Calculated properties

Calculations on F at the [-111] Σ13 (431) symmetric tilt grain boundary in fcc Cu (solute on the Cu site 1.2 Å away from the interface plane, boundary area of 0.98 nm² per solute atom) with DFT (r2SCAN) (remark: this method missed its lab check; the solute relaxes over 1 Å off that site) yield an E$_{seg}$ vs. substitutional solute in bulk Cu (E$_{seg}$ < 0: segregation favored) of -0.76 eV.